Computed values

Crystal; Symmetry; System; Functional; Calculated band gap [eV]
Ti6CSb2; P-62m, #189; -; DFT-HSE06; 0.0
Al3CuNiIr; P4mm, #99; -; HSE12; 0.0
Pt5AlP; P4/mmm, #123; -; LDA+SOC; 0.0
Al4InPt5; P4/mmm, #123; -; DFT-r2SCAN; 0.0
W2ZrSSe5; P3m1, #156; -; DFT-HSE06; 0.0
Ge2SiN4; Imma, #74; -; PBE0; 4.4
LiTlZrF6; P312; -3% biaxial strain in the (0001) plane; DFT-r2SCAN; 5.8
W3Ta; Ama2; -; DFT-HSE06; 0.0
AlBP2; R3m; at 2 GPa; DFT-HSE06; 1.3
TiSi3C4; P3m1, #156; under uniaxial strain of +2.4% in the [0001] direction; MS-B86bl; 0.9
TiLa2CaO6; C2/m, #12; -; DFT-HSE06; 4.8
HfZnN2; P3m1, #156; -; GW (G0W0@r²SCAN); 3.3